Computed values

a learned potential, harmonic, on a structure that the potential relaxed and DFT didn't predicts that AuY₃O₆ (Pbam) has a lowest optical phonon at Γ (negative if imaginary) by a learned potential of 29 cm⁻¹, a highest phonon at Γ without the LO shift by a learned potential of 735 cm⁻¹, a lowest phonon among the waves that double the cell (negative if imaginary) by a learned potential of -81 cm⁻¹, a most imaginary phonon (negative, or 0 if there is none) by a learned potential of -81 cm⁻¹ and a top of the phonon spectrum by a learned potential of 747 cm⁻¹.
a learned potential, harmonic, on a structure that the potential relaxed and DFT didn't gives In₂YBa₃O₄ (P4/nmm) a lowest optical phonon at Γ (negative if imaginary) by a learned potential of -103 cm⁻¹, a highest phonon at Γ without the LO shift by a learned potential of 615 cm⁻¹, a lowest phonon among the waves that double the cell (negative if imaginary) by a learned potential of -108 cm⁻¹, a most imaginary phonon (negative, or 0 if there is none) by a learned potential of -108 cm⁻¹ and a top of the phonon spectrum by a learned potential of 706 cm⁻¹.